Sr3In11 (Immm) (r2SCAN-optimized geometry with lattice parameters a < b < c) was studied in DFT (PBEsol), where its resistivity–mean free path product for transport along a, constant-λ approximation equals 18.9 ×10⁻¹⁶ Ω m², its (ρ₀λ)_b, constant mean free path equals 23.1 ×10⁻¹⁶ Ω m², its ρλ along the c axis at constant λ equals 21.1 ×10⁻¹⁶ Ω m² and its constant-mean-free-path ρλ (harmonic mean over the three principal axes) equals 20.9 ×10⁻¹⁶ Ω m².
An interstitial H atom (H_i) in alpha-quartz SiO2 (charge 0, spin 1/2, about C2 symmetry, nucleus: O with 2 Si at 1.61 Å, 2.72 Å from the atom with the most spin, mean of 2 alike) was studied in r2SCAN on HSE06 geometries (remark: this charge is never the stable one; in a test radical the isotropic part was over 25% off the all-electron value), where its isotropic hyperfine interaction with the oxygen-17 nucleus equals -1.80 MHz and its A_dip(¹⁷O) (A∥ = A_iso + 2A_dip) equals -1.99 MHz.
the reaction HCOOH* + F* → HCOO* + HF* on Mo(110) precovered with 10.7 F per nm² (1.12 nm² cell) was studied in harmonic transition-state theory on optB88-vdW//rev-vdW-DF2 (remark: the same calculation in rev-vdW-DF2 missed its lab check on clean surfaces' barriers; an adsorbed state may be short-lived; the layer rearranges into a higher form than its reference, and a lower one may exist; the layer has a lower arrangement that the search missed), where its log₁₀(k_−1/s⁻¹), reverse step, per site with θ = 1 for each reacting adsorbate, T = 300 °C equals 10.1.
Within RPBE, interstitial O at the Σ7 (321)[-111] symmetric tilt grain boundary in bcc W (1 O atom per 0.38 nm² of GB, loaded normal to the GB at 0 K, lateral dimensions fixed, 60-site bicrystal, minimum width 5.5 Å, GB spacing 13 Å, strain relative to the clean bicrystal length, tension positive) is found to have a normal stress under 0% tensile strain of -6.8 GPa, a normal stress under 3% tensile strain of 5.7 GPa, a normal stress under 6% tensile strain of 15.8 GPa, a normal stress under 9% tensile strain of 23.2 GPa, a normal stress under 9.75% tensile strain of 24.4 GPa and a normal stress under 10.5% tensile strain of 20.1 GPa.